DFT results

At the PBEsol level, a 2D slab of BN shows a mean in-plane stiffness (2D Young's modulus) of 273.5 N/m.

At the r2SCAN level, a 2D slab of Si5C3 shows a mean in-plane stiffness (2D Young's modulus) of 133.9 N/m.

At the GFN1-xTB (tight binding) level, a 2D slab of BP shows a mean in-plane stiffness (2D Young's modulus) of 124.5 N/m.

At the PBEsol level, a 2D slab of Si7C shows a mean in-plane stiffness (2D Young's modulus) of 84.14 N/m.

At the r2SCAN level, a 2D slab of SnS2 (tin sulfide) shows a mean in-plane stiffness (2D Young's modulus) of 74.42 N/m.